Computed values

| Compound | Symmetry | Theory | 400–700 nm absorption cross section per volume of a sphere in water in the small-particle limit [μm²/μm³] | 700–1350 nm absorption cross section per volume of a sphere in water in the small-particle limit [μm²/μm³] |
|---|---|---|---|---|
| Ti2GaSi | P21/m | r2SCAN | 15 | 5.5 |
| La2C3 (dilanthanum tricarbide) | I-43d, #220 | r2SCAN | 33 | 8.3 |
| Sr2Zn4Sn3Bi | P-4m2 | r2SCAN | 11 | 5.4 |
| Ba-Pd-Ga compound Ba2Pd2Ga | Immm, #71 | r2SCAN | 24 | 6.3 |
| CrFe | P4/nmm | r2SCAN | 8.8 | 3.1 |
| TmAlGe (thulium aluminum germanide) | Cmcm, #63 | r2SCAN | 11 | 4.4 |
| Mn-Nb-Ga compound Mn2NbGa | Fm-3m, #225 | r2SCAN | 13 | 4.4 |
| Hf3Pd2Si3 | Cmcm | r2SCAN | 13 | 4.6 |
| Y-Zr-Rh compound Y2ZrRh2 | Immm, #71 | r2SCAN | 15 | 5.1 |
| Ba-Mg-Ag compound Ba5MgAg4 | P4/mmm, #123 | r2SCAN | 21 | 17 |
| EuCuP (europium copper phosphide) | P63/mmc, #194 | r2SCAN | 10 | 5.1 |
| Ti2AuC (titanium gold carbide) | R-3m, #166 | r2SCAN | 17 | 5.6 |
| HfFe2Si2 (hafnium iron silicide) | I4/mmm, #139 | r2SCAN | 16 | 4.7 |
| Zr-Rh-Ir-Ga compound Zr3RhIr2Ga3 | P-62m, #189 | r2SCAN | 9.6 | 6.3 |
| Zr5Ga2Sb | I4/mcm | r2SCAN | 16 | 7.2 |
| HfTeS | C2/m, #12 | r2SCAN+rVV10 | 13 | 3.5 |
| Sr2Ag4GeSb3 | P-4m2, #115 | r2SCAN+rVV10 | 17 | 6.9 |
| Sc-Ti-Fe-Co compound ScTiFeCo | F-43m, #216 | r2SCAN | 9.7 | 4.4 |
| Co-Al compound Co2Al | Cmmm, #65 | r2SCAN | 19 | 5.4 |
| IrB3 (iridium boride) | P-6m2, #187 | r2SCAN | 18 | 11 |
| TmIr | Pm-3m | r2SCAN | 28 | 3.7 |
| Sr6RhPt | P-31c | r2SCAN | 44 | 8.9 |
| ordered Sr0.5Ca0.5Ir | Amm2, #38 | r2SCAN | 13 | 9.2 |
| YbPdAuSi2 (ytterbium palladium gold silicide) | I-4m2, #119 | r2SCAN | 24 | 6.2 |